Calculated properties

C24H12B2N4S4 in P-1 by r²SCAN + SOC -> valence-band spin-splitting energy 0.00 meV, α (VB spin splitting) 0.00 eV Å, spin splitting Δ_CB 0.00 meV, coefficient α of the linear-in-k spin splitting in the conduction band 0.00 eV Å
orthorhombic BeP2O6 in No. 20 by r²SCAN + SOC -> valence-band spin-splitting energy 0.00 meV, spin splitting Δ_CB 0.00 meV
Rb6U2Mo4O21 in P-1 by r²SCAN + SOC -> valence-band spin-splitting energy 0.00 meV, α (VB spin splitting) 0.00 eV Å, spin splitting Δ_CB 0.00 meV, coefficient α of the linear-in-k spin splitting in the conduction band 0.00 eV Å
triclinic C14H12N4O4 in No. 2 by r²SCAN + SOC -> valence-band spin-splitting energy 0.00 meV, α (VB spin splitting) 0.00 eV Å, spin splitting Δ_CB 0.00 meV, coefficient α of the linear-in-k spin splitting in the conduction band 0.00 eV Å
monoclinic rubidium titanium oxide (Rb2Ti4O9) in No. 12 by r²SCAN + SOC -> valence-band spin-splitting energy 0.00 meV, α (VB spin splitting) 0.00 eV Å, spin splitting Δ_CB 0.00 meV, coefficient α of the linear-in-k spin splitting in the conduction band 0.00 eV Å
monoclinic LiH2As3O9 in No. 14 by r²SCAN + SOC -> valence-band spin-splitting energy 0.00 meV, α (VB spin splitting) 0.00 eV Å, spin splitting Δ_CB 0.00 meV, coefficient α of the linear-in-k spin splitting in the conduction band 0.00 eV Å
KMgAlH6 in P312 by r²SCAN + SOC -> valence-band spin-splitting energy 3 meV, spin splitting Δ_CB 0.00 meV
cubic sodium lithium indium fluoride (Na3Li3In2F12) in No. 230 by r²SCAN + SOC -> valence-band spin-splitting energy 0.00 meV, α (VB spin splitting) 0.00 eV Å, spin splitting Δ_CB 0.00 meV, coefficient α of the linear-in-k spin splitting in the conduction band 0.00 eV Å
triclinic C6H8O6U in No. 2 by r²SCAN + SOC -> valence-band spin-splitting energy 0.00 meV, α (VB spin splitting) 0.00 eV Å, spin splitting Δ_CB 0.00 meV, coefficient α of the linear-in-k spin splitting in the conduction band 0.00 eV Å
Rb3InBr4 in I4/mmm by r²SCAN + SOC -> valence-band spin-splitting energy 0.00 meV, α (VB spin splitting) 0.00 eV Å, spin splitting Δ_CB 0.00 meV, coefficient α of the linear-in-k spin splitting in the conduction band 0.00 eV Å
BiSiTe3 in R-3 by r²SCAN + SOC -> valence-band spin-splitting energy 0.00 meV, α (VB spin splitting) 0.00 eV Å, spin splitting Δ_CB 0.00 meV, coefficient α of the linear-in-k spin splitting in the conduction band 0.00 eV Å
monoclinic GeS in No. 11 by r²SCAN + SOC -> valence-band spin-splitting energy 0.00 meV, α (VB spin splitting) 0.00 eV Å, spin splitting Δ_CB 0.00 meV, coefficient α of the linear-in-k spin splitting in the conduction band 0.00 eV Å
triclinic Rb2GeOSe2 in No. 2 by r²SCAN + SOC -> valence-band spin-splitting energy 0.00 meV, α (VB spin splitting) 0.00 eV Å, spin splitting Δ_CB 0.00 meV, coefficient α of the linear-in-k spin splitting in the conduction band 0.00 eV Å
orthorhombic barium tin phosphide (Ba5Sn2P6) in No. 55 by r²SCAN + SOC -> valence-band spin-splitting energy 0.00 meV, α (VB spin splitting) 0.00 eV Å, spin splitting Δ_CB 0.00 meV, coefficient α of the linear-in-k spin splitting in the conduction band 0.00 eV Å
monoclinic RhBa4AsI2 in No. 10 by r²SCAN + SOC -> valence-band spin-splitting energy 0.00 meV, α (VB spin splitting) 0.00 eV Å, spin splitting Δ_CB 0.00 meV, coefficient α of the linear-in-k spin splitting in the conduction band 0.00 eV Å
orthorhombic barium copper fluoride (BaCuF5) in No. 71 by r²SCAN + SOC -> valence-band spin-splitting energy 0.00 meV, α (VB spin splitting) 0.00 eV Å, spin splitting Δ_CB 0.00 meV, coefficient α of the linear-in-k spin splitting in the conduction band 0.00 eV Å
tetragonal AlSr2BaO4F in No. 140 by r²SCAN + SOC -> valence-band spin-splitting energy 0.00 meV, α (VB spin splitting) 0.00 eV Å, spin splitting Δ_CB 0.00 meV, coefficient α of the linear-in-k spin splitting in the conduction band 0.00 eV Å
orthorhombic thallium silver copper bromide (TlAgCu2Br4) in No. 23 by r²SCAN + SOC -> valence-band spin-splitting energy 1 meV, α (VB spin splitting) 0.06 eV Å, spin splitting Δ_CB 940 meV, coefficient α of the linear-in-k spin splitting in the conduction band 2.0 eV Å
elpasolite BiNaCs2F6 in No. 225 by r²SCAN + SOC -> valence-band spin-splitting energy 0.00 meV, α (VB spin splitting) 0.00 eV Å, conduction-band split-off energy 1.61 eV, spin splitting Δ_CB 0.00 meV, coefficient α of the linear-in-k spin splitting in the conduction band 0.00 eV Å
tetragonal silver copper indium selenide (AgCuIn2Se4) in No. 82 by r²SCAN + SOC -> valence-band spin-splitting energy 0.00 meV, α (VB spin splitting) 0.11 eV Å, spin splitting Δ_CB 1 meV, coefficient α of the linear-in-k spin splitting in the conduction band 0.31 eV Å
orthorhombic barium chromium oxide (BaCrO4) in No. 62 by r²SCAN + SOC -> valence-band spin-splitting energy 0.00 meV, α (VB spin splitting) 0.00 eV Å, spin splitting Δ_CB 0.00 meV, coefficient α of the linear-in-k spin splitting in the conduction band 0.00 eV Å
monoclinic magnesium gold fluoride (MgAu2F12) in No. 15 by r²SCAN + SOC -> valence-band spin-splitting energy 0.00 meV, α (VB spin splitting) 0.00 eV Å, spin splitting Δ_CB 0.00 meV, coefficient α of the linear-in-k spin splitting in the conduction band 0.00 eV Å
Rb2MgPd2O6 in C2/m by r²SCAN + SOC -> valence-band spin-splitting energy 0.00 meV, α (VB spin splitting) 0.00 eV Å, spin splitting Δ_CB 0.00 meV, coefficient α of the linear-in-k spin splitting in the conduction band 0.00 eV Å
hexagonal silver iridium sulfide (AgIrS2) in No. 194 by r²SCAN + SOC -> valence-band spin-splitting energy 0.00 meV, α (VB spin splitting) 0.00 eV Å, spin splitting Δ_CB 0.00 meV, coefficient α of the linear-in-k spin splitting in the conduction band 0.00 eV Å
monoclinic gallium aluminum nitride (Ga3AlN4) in No. 6 by r²SCAN + SOC -> valence-band spin-splitting energy 0.00 meV, spin splitting Δ_CB 0.00 meV
Rb2B4O7 in P-1 by r²SCAN + SOC -> valence-band spin-splitting energy 0.00 meV, α (VB spin splitting) 0.00 eV Å, spin splitting Δ_CB 0.00 meV, coefficient α of the linear-in-k spin splitting in the conduction band 0.00 eV Å
trigonal strontium calcium iron hydride (SrCa2FeH8) in No. 164 by r²SCAN + SOC -> valence-band spin-splitting energy 0.00 meV, α (VB spin splitting) 0.00 eV Å, spin splitting Δ_CB 0.00 meV, coefficient α of the linear-in-k spin splitting in the conduction band 0.00 eV Å
monoclinic In3AsTeSe2 in No. 8 by r²SCAN + SOC -> valence-band spin-splitting energy 0.00 meV, α (VB spin splitting) 0.21 eV Å, spin splitting Δ_CB 6 meV, coefficient α of the linear-in-k spin splitting in the conduction band 0.49 eV Å
monoclinic C10H8N2O2 in No. 15 by r²SCAN + SOC -> valence-band spin-splitting energy 0.00 meV, α (VB spin splitting) 0.00 eV Å, spin splitting Δ_CB 0.00 meV, coefficient α of the linear-in-k spin splitting in the conduction band 0.00 eV Å
Rb4Cu2BiAs in Amm2 by r²SCAN + SOC -> valence-band spin-splitting energy 56 meV, α (VB spin splitting) 0.57 eV Å, spin splitting Δ_CB 0.00 meV, coefficient α of the linear-in-k spin splitting in the conduction band 0.06 eV Å
rhombohedral silver zinc tin chloride (Ag2ZnSnCl6) in No. 146 by r²SCAN + SOC -> valence-band spin-splitting energy 0.00 meV, α (VB spin splitting) 0.07 eV Å, spin splitting Δ_CB 1 meV
trigonal TlTaAs2O8 in No. 164 by r²SCAN + SOC -> valence-band spin-splitting energy 0.00 meV, α (VB spin splitting) 0.00 eV Å, spin splitting Δ_CB 0.00 meV, coefficient α of the linear-in-k spin splitting in the conduction band 0.00 eV Å